Task: estimate the r2SCAN meta-GGA result for Pt on Mg's site in MgO [Fm-3m] (charge -2, atom: Mg with 4 O at 1.98 to 2.17 Å and 1 Pt at 2.34 Å, 2.3 Å from the defect).
Answer: ground-state partial charge on magnesium from Bader analysis 1.62 e and defect-induced change in the Bader charge on magnesium -0.05 e

Q: What does r2SCAN meta-GGA give for an additional magnesium atom in the amorphous Ti47N33O20 matrix (inserted into the largest voids, then relaxed, average over sites) (remark: a learned potential made the glass)?
A: The Mg Bader charge at the local minimum is 1.72 e, the atomic volume of Mg at its relaxed site from Bader analysis is 4.8 Å³, the local magnetic moment of Mg in the relaxed position is 0 μB and the nearest-neighbour distance from Mg at its equilibrium position is 1.99 Å.